When a (11-20)-oriented surface of AlGaNP (space group P3m1) (8.6 Å film) is calculated with MS2, the EA is 3.71 eV.